Calculated properties

Ga2NP (P3m1, no. 156), -3% biaxial strain in the (0001) plane by PET-OMAD-S (machine-learned potential) -> total energy per atom referenced to zero strain 19.32 meV per atom, mean in-plane stress (negative in compression) -6.929 GPa
ScInO3 (P63/mmc, no. 194), on the lattice of ScGaO3 by PBE -> computed E_g 2.6 eV
AuGa3 (Pm-3n, no. 223) by r2SCAN+SOC -> cell volume per atom 18 Å³/atom
tetragonal HfO2, +1% uniaxial strain along [001], other dimensions held by PBE -> total energy per atom referenced to zero strain 0.770 meV per atom, uniaxial tensile stress (negative in compression) 2.613 GPa